GGA-PBEsol predicts that randomly placed S atoms on W sites in W in Im-3m (6.0 per 100 lattice sites) (remark: not fully relaxed) has a density of 18.8 g/cm³ and a volume change from the perfect crystal with as many sites (uncertain by 0.5 points or more) of -0.6 %.
GGA-PBEsol predicts that the fcc aluminum Σ9 (221)[1$\bar{1}$0] symmetric tilt grain boundary (extension normal to the interface at 0 K, in-plane cell vectors frozen, 80-site bicrystal, minimum width 5.6 Å, interfaces 14 Å apart, 450 eV kinetic energy cutoff, strain relative to the solute-free bicrystal length, tensile stress positive) has a normal stress (at 0% strain) of 0.6 GPa, a normal stress (at 3% strain) of 3.4 GPa, a normal stress (at 6% strain) of 5.3 GPa, a normal stress (at 9% strain) of 7.0 GPa, a normal stress (at 12% strain) of 7.4 GPa and a normal stress (at 15% strain) of 8.0 GPa.
r2SCAN meta-GGA predicts that Se solute occupying a host-atom site in the Σ5 (210)/[001] symmetric tilt GB of fcc Cu (one Se per 0.14 nm² of grain boundary, 0 K tensile test along the boundary normal without Poisson contraction, 30-site bicrystal, smallest width 3.6 Å, boundary separation 12 Å, strain referenced to the pristine bicrystal length, tensile positive) (remark: not fully relaxed; a rearranged structure's, as it has already given way in part) has a normal stress (at 22.5% strain) of 9.4 GPa and a normal stress (at 24% strain) of 9.6 GPa.
r2SCAN meta-GGA gives interstitial Ni at the perfect screw dislocation in gallium monophosphide (GaP) in F$\bar{4}$3m, cubic (Burgers vector 1/2⟨110⟩, line along ⟨110⟩, core structure: glide set, reconstructed with a double period, one defect per 15.4 Å of line) a distance from Ni to its nearest atom (at the core, charge 0) of 2.12 Å, a Löwdin charge of Ni (at the core, charge 0) of 0.58 e, a distance of its best site from the core's centre (charge 0) of 0.9 Å and an excess Voronoi volume of its best site in the clean core (charge 0) of 4.0 %.
r2SCAN meta-GGA gives Mo_Al at the Σ5 (310)[001] STGB in L1₂ Al$_3$Sc (substitutional at the most open Al site, one solute per 1.06 nm²) (remark: not checked against measurements) a segregation energy from a substitutional site in bulk Al3Sc (negative if bound) of 0.23 eV.
r²SCAN+rVV10 with HSE06 band edges gives the Se$_{Te}$ defect in BiSbTe$_3$ in P2/m, monoclinic (ordered alloy, 1e site, first shell of 2 Sb and 4 Bi atoms, mean neighbour distance 3.23 Å) (remark: this method missed its lab check) an only stable charge of 0.00 e.
LDA on r²SCAN+rVV10 geometries gives a short-circuited Pt(111)/wurtzite Al$_{0.67}$Sc$_{0.33}$N(0001)/Pt(111) capacitor (8 cation planes thick, ordered alloy with zigzag chains of the rarer cation, fcc Pt strained to fit the film, abrupt single-domain model, with Ga in place of all the outermost cations at its top interface, polarized toward the top interface) (remark: the same calculation in HSE06 missed its lab check) an electron barrier (interface that the polarization points away from) of 1.44 eV, an electron barrier (interface that the polarization points toward) of 1.87 eV, a hole barrier (interface that the polarization points away from) of 1.31 eV and a hole barrier (interface that the polarization points toward) of 0.88 eV.
r2SCAN meta-GGA predicts that the Al_Ru + O_i defect complex in elemental ruthenium (Ru) in P6$_3$/mmc, hexagonal (96-site supercell, pair distance 1.75 Å, no shared host neighbors, O coordinated to 3 Ru) has a change in the relaxation volume on pairing of -1.8 Å³, a largest displacement of a host atom of 0.27 Å, a Bader charge of Al of 2.17 e, a shortest Al-Ru distance of 2.48 Å, a displacement of Al off the lattice site of 0.35 Å and a Bader charge of O of -1.19 e.
rev-vdW-DF2 gives SiF on Si-terminated tetragonal WSi$_2$(112) with 12.1 preadsorbed O atoms per nm² (slab cell with a surface area of 1.24 nm²) (remark: the surface itself rearranges; the layer rearranges into a higher form than its reference, and a lower one may exist; an adsorbed state may be short-lived; may include a further rebuilding of the surface) a net Bader charge on the adsorbate of -0.05 e, a work function change on adsorption of 0.26 eV and a highest harmonic wavenumber of the adsorbate of 802 cm-1.
r2SCAN meta-GGA predicts that a Zn atom (bonded to 4 O; 3.68 Å from the defect) at interstitial H (charge -1; as a hydroxyl; nearest metals Ga at 2.6 Å, Ga at 2.7 Å, In at 2.9 Å, Ga at 3.0 Å and Ga at 3.4 Å) in amorphous form of InGaZnO$_4$ (remark: not checked against measurements; a learned potential made the glass; metals trap two of the electrons, and in HSE06 such forms are almost never as stable as charge +1; includes a lasting rearrangement of the glass; without the cell's charged background, about 0.2 eV higher per unit of positive charge; with the core hole its sign may differ) has an initial-state Zn 1s binding-energy shift (relative to its element's mean in the defect-free film) of -0.47 eV and an initial-state Zn 1s binding-energy shift (relative to the same atom without the defect) of -0.36 eV.
HSE06 on r²SCAN geometries predicts that an In atom (bonded to 6 O; to 5 O without the defect; 3.93 Å from the defect) at interstitial H (charge -1; as H on metal; nearest metals In at 1.8 Å, In at 2.0 Å, Ga at 2.7 Å, In at 3.5 Å and In at 3.6 Å) in amorphous indium-gallium oxide (2:1 In:Ga) (remark: such values missed their lab check, which had only other elements; a learned potential made the glass; usually not the lowest form at this charge; includes a lasting rearrangement of the glass) has a quadrupole coupling C_Q of ¹¹⁵In of 96 MHz.
RPBE on r²SCAN+rVV10 geometries gives a shorted capacitor of wurtzite Al0.67Sc0.33N (0001) between Ti-ended TiN(111) electrodes (8 cation planes thick, ordered alloy with zigzag chains of the rarer cation, rock-salt TiN strained to fit the film, single domain, with Ga in place of all the outermost cations at its top interface, polarized toward the top interface) (remark: not checked against measurements; the electrode is strained by up to 5.6%; an interface reacted) an out-of-plane electric field in the film (negative if it opposes the polarization) of 0.5 MV/cm.
rev-vdW-DF2 gives AlCl3 adsorbed on an aluminum-terminated RuAl(100) slab precovered with 22.3 ruthenium atoms per nm² (lateral cell area: 1.07 nm²) (remark: the surface itself rearranges; the layer rearranges into a lower form than its reference; an adsorbed state may be short-lived; it may split as it lands; the layer has a lower arrangement that the search missed; the layer is metastable) a shortest bond from adsorbate Al to surface Ru of 2.45 Å, a shortest bond from adsorbate Cl to surface Ru of 2.39 Å and a longest Al-Cl bond length within the adsorbate of 2.44 Å.
rev-vdW-DF2//r²SCAN+rVV10 predicts that the reaction Br(g) → Br(surface) on rearranged form of bare C54-TiSi2(001), after adsorbing 15.3 Br per nm² (1.57 nm² cell) (remark: not checked against measurements; a lower structure may exist; a rebuilt layer, which a real surface needn't reach; r2SCAN+rVV10's magnetism here may be an artefact) has a mean reaction energy (from zero up to this coverage) of -2.72 eV.
HSE06 hybrid DFT predicts that C on Ga's site in Ga7AlAs8 in F-43m (an ordered alloy, on the 4a site with 4 As neighbours at a mean 2.46 Å) has a distance from the C atom to its nearest neighbour, As (charge +1) of 2.10 Å, a displacement of the C atom from the lattice site (charge +1) of 0.02 Å, a distance from the C atom to its nearest neighbour, As (charge 0) of 2.12 Å, a displacement of the C atom from the lattice site (charge 0) of 0.01 Å, a distance from the C atom to its nearest neighbour, As (charge -1) of 1.98 Å and a displacement of the C atom from the lattice site (charge -1) of 1.09 Å.
CCSD(T)//ωB97X-D3(BJ) gives the gas-phase dissociative electron attachment e⁻ + SnH3(OSiMe3) → SnH2(OSiMe3) + H⁻ (remark: not checked against measurements) a thermochemical threshold energy at 0 K of 2.46 eV.
r²SCAN+rVV10 predicts that an isolated Cr adatom on single-layer WS$_2$ (remark: this method missed its lab check on metal adatoms) has an adsorption energy from the free atom (negative if bound) of -1.039 eV.
r²SCAN+rVV10 gives t-phase Hf$_{0.25}$Zr$_{0.75}$O$_2$ (P42/nmc) with 6.25% Al (cation-site basis) and 1.56% compensating O vacancies (O-site basis) (zero pressure, one Zr$_{23}$Hf$_7$Al$_2$O$_{63}$ SQS) (remark: this method missed its lab check; the cell is held, and may deform if free) a mean static permittivity (at fixed strain) of 50.2, a lowest principal static permittivity (at fixed strain) of 18.8, a middle principal static permittivity (at fixed strain) of 46.6 and a highest principal static permittivity (at fixed strain) of 85.1.
r²SCAN on HSE06 geometries gives C on O's site next to Sc on Zr's site in monoclinic ZrO2 in P21/c (charge 0, spin 1/2, on the O site with 3 Zr at a mean 2.09 Å, about C1 symmetry) (remark: this charge is never the stable one) a net spin on all the C atoms of 0.63 electrons, a net spin on all the O atoms of 0.23 electrons, a net spin on all the Sc atoms of 0.04 electrons and a net spin on all the Zr atoms of 0.09 electrons.
r²SCAN+rVV10 predicts that a Ge DB backed by three Ge atoms near the Ge(001)/GeO$_2$ interface (1.5 Å into the Ge from interface 2, total charge 0, reaction: Ge• + NH3 → Ge-NH2 + H) (remark: one path at one site in one model; the bonds that change differ from those named; the released atom ends up bonded, not free; not checked against measurements) has a forward barrier of 1.36 eV.
HSE06 at r²SCAN's lattice predicts that the (O$_{i}$ + O$_{i}$) complex in β-gallium sesquioxide in C2/m, monoclinic (charge 0, at a 3-fold site of O, C1 but nearly Cs symmetry, local vibrational mode: the highest of 2, mainly a stretch of O-O) (remark: its lab check passed, but had no case like this) has a harmonic wavenumber (80-site cell, one k-point) of 1077 cm-1.
r2SCAN meta-GGA gives the (Sr$_{Hf}$ + La$_{Zr}$) complex in hafnium zirconate (HfZrO$_4$) in Pc, monoclinic (ordered phase of the alloy, minimum-energy defect configuration at each q) (remark: not checked against measurements) a relaxation volume (charge -1, Fermi level at the valence band top) of 28.8 Å³, a relaxation volume (charge -1, Fermi level at the conduction band bottom) of 26.7 Å³, a slope of the formation energy with tensile biaxial strain in the (001) plane (charge -1, Fermi level at the valence band top) of -465 meV/% and a slope of the formation energy with tensile strain under uniaxial stress along [100] (charge -1, Fermi level at the valence band top) of -70 meV/%.
HSE06 on r²SCAN geometries predicts that an O atom (bonded to 2 Ga and 1 Zn; 3.08 Å from the defect) at an O vacancy holding two H (charge 0; as two H on metals; the missing O was bonded to 3 Ga; nearest metals Ga at 1.7 Å, Ga at 1.9 Å, Ga at 2.1 Å, Zn at 2.9 Å and Ga at 3.0 Å) in amorphous gallium-zinc oxide (5:1 Ga:Zn) (remark: such values missed their lab check; a learned potential made the glass) has a quadrupole coupling C_Q of ¹⁷O of 5.87 MHz.
r²SCAN+rVV10 gives the reaction Hf-O + H2 → Hf-H + H-O of one molecule with one Hf-O bond in amorphous HfAl$_2$O$_5$ network (one reaction site selected for a low transition state, bond length 2.09 Å, 6 O on the attacked Hf, 2 Al and 1 Hf on the leaving O, angles to that bond at O of 99° and 111°) (remark: barely checked against measurements; a learned potential made the glass; other bonds change too; probably about 0.2 eV too low, to judge by coupled cluster on molecules; the search is unsure in glasses with a metal; the attacked bond doesn't fully break) a transition-state energy (relative to the free gas and the empty glass) of 1.30 eV.
RPBE//rev-vdW-DF2 gives SiH3SiH2 adsorbed on Ni-terminated δ-Ni2Si(100) (axes b < a < c) precovered with 5.7 Cl per nm² (1.05 nm² cell) (remark: the same calculation in rev-vdW-DF2 missed its lab check on clean surfaces; the layer rearranges into a higher form than its reference, and a lower one may exist; an adsorbate has partly split) a formation energy (against SiH4(g) and H2(g)) of -0.17 eV.
r2SCAN meta-GGA gives a Zn atom (bonded to 5 O; 3.54 Å from the defect) at an O vacancy holding one H (charge +1; as H on metal; the missing O was bonded to 1 In and 2 Ga; nearest metals Ga at 1.7 Å, In at 2.7 Å, Ga at 2.9 Å, Ga at 3.0 Å and Zn at 3.1 Å) in amorphous In-Ga-Zn oxide (In:Ga:Zn = 1:2:1) (remark: such values missed their lab check; a learned potential made the glass) a quadrupole coupling C_Q of ⁶⁷Zn of 15.6 MHz and a field-gradient asymmetry η of 0.69.
PBEsol ΔSCF on r²SCAN geometries gives the (Va$_{As}$ + Sn$_{Ga}$) complex in zincblende gallium monoarsenide (charge 0, atom: Ga with 3 As at 2.48 to 2.70 Å and 1 Ga at 2.78 Å, 2.0 Å from the defect) (remark: such values missed their lab check, which had only other elements; one k-point can split like atoms by about 0.3 eV) a core-level Ga 2p binding-energy shift (relative to the perfect crystal) of -0.24 eV.
r²SCAN+rVV10 predicts that the reaction O-SiH(NMe2)2* + H2O → O-SiH(NMe2)(OH)* + HNMe2 (co-reactant's ligand exchange; following O-H* + SiH(NMe2)3 → O-SiH(NMe2)2* + HNMe2; the grafted Si is bonded to one O of the surface) on hydroxylated α-Al$_2$O$_3$(0001) surface with 15.3 nm⁻² of bridging OH (A$_{cell}$ = 1.37 nm²) has a zero-point correction to the activation barrier (from the adsorbed state) of -0.02 eV, a zero-point correction to the transition-state energy (relative to the separated reactants) of 0.06 eV, a zero-point correction to the adsorption energy before reaction of 0.08 eV and a zero-point correction to the reaction energy (from the separated reactants to the separated products) of 0.10 eV.
r²SCAN-D4/SMD//B3LYP-D4 predicts that Ge(OH)$_3$-GeH$_3$ + F⁻ + NH$_4$⁺ in water, Ge-Ge bond cleavage (cluster model of germanium) (microsolvated by 3 additional H2O, c(preassociated etchant) = 1 mol/L, associative path) (remark: this method missed its lab check) has a Gibbs energy of the product complex relative to the separated reactants (25 °C) of 40.6 kJ/mol.
ωB97X-D3(BJ) predicts that the gas-phase ligand exchange Hf(N(CH3)2)3Cp + Al(CH3)3 → Hf(N(CH3)2)2(CH3)Cp + Al(N(CH3)2)(CH3)2 has a Hf-N distance (reacting bond in the first reactant) of 2.05 Å, a Hf-N Mayer bond order (reacting bond in the first reactant) of 1.04, a Hirshfeld charge on the Hf in the first reactant of 0.63 e, a Al-C distance (reacting bond in the second reactant) of 1.96 Å, a Al-C Mayer bond order (reacting bond in the second reactant) of 1.05 and a Hirshfeld charge on the Al in the second reactant of 0.59 e.
PBEsol ΔSCF on r²SCAN+rVV10 geometries predicts that an F atom (in F6W; bonded to W, and to 2 Zn of the surface) of reacted WF6 (split into F5W (on O and Zn) and F (on Zn)) on wurtzite ZnO(10$\bar{1}$0) face after fluorination to 11.9 F atoms per nm² (at a coverage of 0.75/nm²) (remark: its lab check passed, but had no case like this; the surface is metastable, as it has a lower form; other products may be lower) has a core-level F 1s binding energy (from the vacuum level of the adsorbate-free surface, calibrated to one measured line) of 691.86 eV.
r2SCAN meta-GGA predicts that the P$_{i}$ defect in MgZn$_7$Se$_8$ in F$\bar{4}$3m, cubic (alloy with ordered site occupancies) has a Bader charge of the P atom (defect charge +1) of -0.10 e, a Bader charge of the P atom (defect charge 0) of -0.38 e and a Bader charge of the P atom (defect charge -1) of -0.55 e.